{"formula": "SnSiO4", "sg": "Cmcm, No. 63", "xc": "r²SCAN", "bulk modulus K [GPa]": 117}
{"formula": "NiSr2O4", "sg": "Fd-3m, No. 227", "xc": "r²SCAN", "bulk modulus K [GPa]": 105}
{"formula": "CaBi2O6", "sg": "P-31m", "xc": "r²SCAN", "bulk modulus K [GPa]": 91}
{"formula": "HgBe4Te5", "sg": "I-4m2", "xc": "r²SCAN", "bulk modulus K [GPa]": 55}